First-principles data

We ran DFT-r2SCAN on Rh4CoAl5(101) (P4/mmm) (11.6-Å-thick slab) and found that its surface formation energy is 2.83 J m-2.
We ran SOGGA on the (100) surface of Rh2Pd (I4/mmm) (6.7 Å film) (remark: doubtful: it includes the strain energy of another functional's geometry) and found that its surface formation energy is 2.68 J m-2.
We ran DFT-r2SCAN on ordered In0.25Al0.75P0.75Sb0.25(11-20) (R3m) (6.1-Å-thick slab) and found that its surface formation energy is 0.80 J m-2.
We ran DFT-PBEsol on TaMo2Si6(100) (C2/m) (17.8-Å-thick slab) and found that its surface formation energy is 2.70 J m-2.
When the (110) surface of PtGaAl4 (I41/amd) (6.3 Å film) is calculated with DFT (LDA) (remark: doubtful: it includes the strain energy of another functional's geometry), the surface formation energy is 1.46 J m-2.
When the (0001) surface of La2Pd6Zn (P-3m1) (11.7 Å film) is calculated with rev-vdW-DF2 (remark: doubtful: it includes the strain energy of another functional's geometry), the surface formation energy is 1.18 J m-2.
We ran DFT-PBEsol on the (11-20) surface of MgLa2HfO6 (R-3) (11.4 Å film) (remark: doubtful: the reference from which the result counts may be unsound) and found that its surface formation energy is 1.11 J m-2.
When ordered Hf2Sn0.5Ge0.5(101) (P4/mcc) (6.3-Å-thick slab) is calculated with DFT (LDA) (remark: doubtful: it includes the strain energy of another functional's geometry), the surface formation energy is 2.11 J m-2.
When WC-type TaN(11-20) (5.9-Å-thick slab) is calculated with DFT-r2SCAN, the surface formation energy is 3.35 J m-2.
When Ti2Ru(100) (I4/mmm) (6.1-Å-thick slab) is calculated with DFT-PBEsol, the surface formation energy is 2.79 J m-2.
When SrAuIn(100) (Pnma) (11.5-Å-thick slab) is calculated with r²SCAN+SOC (remark: doubtful: it includes the strain energy of another functional's geometry), the surface formation energy is 0.88 J m-2.
When K2SCl6(001) (C2/m) (11.1-Å-thick slab) is calculated with r²SCAN+D3(BJ) (remark: doubtful: it includes the strain energy of another functional's geometry), the surface formation energy is 0.17 J m-2.
We ran DFT-HSE06 on the (10-10) surface of Ru5Ir (P-62m) (4.0 Å film) (remark: doubtful: it includes the strain energy of another functional's geometry) and found that its surface formation energy is 3.43 J m-2.
We ran HSE12 on NaO2Cl(100) (C2/c) (8.7-Å-thick slab) (remark: doubtful: it includes the strain energy of another functional's geometry) and found that its surface formation energy is 0.16 J m-2.
We ran DFT-r2SCAN on Hf2Ni2AlSb(100) (I-42d) (10.5-Å-thick slab) and found that its surface formation energy is 2.09 J m-2.
When the (100) surface of Co4Pt3 (I4/mmm) (4.0 Å film) is calculated with MACE-MPA-0 (machine-learned potential), the surface formation energy is 2.18 J m-2.
We ran DFT-HSE06 on ordered Cd0.2Zn0.8Se0.8Te0.2(010) (Imm2) (6.2-Å-thick slab) and found that its surface formation energy is 0.35 J m-2.
When TaIrAl(10-10) (P-62m) (6.4-Å-thick slab) is calculated with DFT-PBEsol, the surface formation energy is 2.78 J m-2.
When the (100) surface of AgZnAsO4 (I-4) (12.4 Å film) is calculated with DFT-PBEsol, the surface formation energy is 0.58 J m-2.
When Al4HfZr2C6(0001) (R-3m) (16.3-Å-thick slab) is calculated with r²SCAN+SOC (remark: doubtful: it includes the strain energy of another functional's geometry), the surface formation energy is 1.19 J m-2.
When the (100) surface of Ta4Nb4Mo (I4/mmm) (9.8 Å film) is calculated with DFT-PBEsol, the surface formation energy is 2.80 J m-2.
We ran DFT-r2SCAN on PtNiAl3(11-20) (P3m1) (4.1-Å-thick slab) and found that its surface formation energy is 1.71 J m-2.
We ran TM on InGaS2Se(010) (Cm) (5.7-Å-thick slab) (remark: doubtful: it includes the strain energy of another functional's geometry) and found that its surface formation energy is 0.49 J m-2.
When ZrGa2Al(100) (I-4m2) (5.8-Å-thick slab) is calculated with DFT-r2SCAN, the surface formation energy is 1.70 J m-2.